Computed values

| Formula | Space group | Case | Theory | Remark | Result |
|---|---|---|---|---|---|
| α-quartz silicon(IV) oxide | P3221 | Tc_Si, net spin 4 μB at charge -1 and 3 μB at charge -2 | r²SCAN + one-dimensional multiphonon theory with HSE06 coupling | the repulsion is overstated; depends on where the coupling is taken; such values missed their lab check badly, and real capture can be far faster | σn (direct multiphonon, 300 K, q = -1) 1.3e-20 cm² |
| beta-trisilicon tetranitride | - | nearest-neighbor B_Si–Ge_Si pair, charge 0, spin 1/2, about Cs symmetry | HSE06 | - | total boron spin population -0.01 electrons; total germanium spin population -0.01 electrons; total nitrogen spin population 1.02 electrons; total silicon spin population 0.00 electrons |
| bare Ru(0001) | - | C atom (in C13H17HfO; bonded to 3 C and Hf; one of 2 alike) of reacted Hf(MeCp)2Me(OMe) (split into C13H17HfO (on Ru) and CH3 (on Ru)), coverage 0.63 per nm² | PBEsol ΔSCF on r²SCAN+rVV10 geometries | not checked against measurements; other products may be lower | core-level C 1s binding-energy shift (relative to C bonded to 3 C and Hf in gaseous Hf(MeCp)2Me(OMe), after adding the adsorbate-free surface's work function) -0.16 eV |
| H-passivated Si(100)-2×1 surface made up of H–Si–Si–H dimers | - | band of the bend of CH bonded to two C and Hf (the 5th highest in wavenumber of 6 such; 6 modes per cell) at the reacting site after the step Si-H* + Hf(MeCp)2Me(OMe) → Si-Hf(MeCp)2(OMe)* + CH4, 1.2 nm² cell | r²SCAN+rVV10 | the product may have lower forms | lowest harmonic frequency in the band 812 1/cm; highest harmonic frequency in the band 908 1/cm; harmonic frequency ω seen with the IR field perpendicular to the surface plane 862 1/cm; harmonic wavenumber for an electric field parallel to the surface 832 1/cm |
| a-InGaZnO4 terminated by OH at an areal density of 6.9 nm⁻² | - | band of the O-H stretch of weakly hydrogen-bonded OH bonded to Ga (one mode per cell) at the reacting site after the step O-H* + AlMe3 → O-AlMe2* + CH4, 1.2 nm² cell | PBEsol | not checked against measurements; one small patch, and a learned potential made the glass; the product may have lower forms; rough, from few k-points | integrated IR absorption intensity per cell, summed over both in-plane polarisations 280 km/mol |
| clean In0.5Ga0.5As(110) slab | - | O atom (bonded to H and C) of intact adsorbed acetic acid, coverage 0.69 per nm² | PBEsol ΔSCF on r²SCAN+rVV10 geometries | its lab check passed, but had no case like this; the alloy is an ordered stand-in; less sure, as electrons probably drifted into a level that the hole pulls down | O 1s binding energy (referenced to the vacuum level of the adsorbate-free surface, calibrated to one measured line) 538.67 eV |
| initially bare cubic TaN(100), then modified (added F: 2.6 per nm²) | - | recoil ejection of F from the surface, kick along the outward normal to the F atom, which has 1 F-Ta bond to the surface and is outermost, 0.77 nm² cell at 0 K | PBEsol on r²SCAN geometries | not checked against measurements | energy cost of removing a neutral fluorine atom with all atomic positions fixed 6.33 eV |
| zirconium(III) nitride | Fm-3m | under a constant hydrostatic pressure of 4 GPa, in tension along [111], other stresses relaxed, stress and strain counted from the hydrostatic state | r²SCAN | - | enthalpy per atom at 1% tensile strain relative to zero strain 1.2 meV atom⁻¹; enthalpy per atom at 2.5% tensile strain relative to zero strain 7.7 meV atom⁻¹; enthalpy per atom at 5% tensile strain relative to zero strain 30.4 meV atom⁻¹; enthalpy per atom at 7.5% tensile strain relative to zero strain 67.8 meV atom⁻¹; enthalpy per atom at 10% tensile strain relative to zero strain 119.6 meV atom⁻¹; enthalpy per atom at 12.5% tensile strain relative to zero strain 185.1 meV atom⁻¹ |